DFT results

At the evGW0 from PBE level, LiBr₃ (#12) shows a least direct gap by evGW0 of 3.67 eV.
According to evGW0 from PBE, Na₂LiAlP₂ (#115) has a least direct gap by evGW0 of 2.52 eV.
At the evGW0 from PBE level, Li₂SrCaH₆ (#123) shows a least direct gap by evGW0 of 3.72 eV.
At the evGW0 from r²SCAN level, claudetite (arsenic(III) oxide) shows a least direct gap by evGW0 of 6.39 eV. In experiments on it, the band gap is 4.0 eV (monoclinic).